Calculated properties

LAK on r2SCAN geometries gives a Zn atom (neighbours O at 1.94, 1.98, 2.00 and 2.09 Å; nearest metal Zn at 3.26 Å; 4.59 Å from the defect) at an O vacancy holding one H (charge 0; as H on metal; the missing O was bonded to 2 Ga and 1 Zn; nearest metals Ga at 2.1 Å, Ga at 2.5 Å, Zn at 2.7 Å, Ga at 3.4 Å and In at 3.4 Å) in low-density non-crystalline InGaZnO4 (mass density 5.24 g/cm³) (remark: a learned potential made the glass; this form is never the stable one in HSE06) an integrated s spin density within the atom's PAW sphere of 0.003 electrons, a p component of the local spin magnetization in the PAW sphere of 0.003 electrons and an on-site d spin population (PAW sphere) of 0.002 electrons.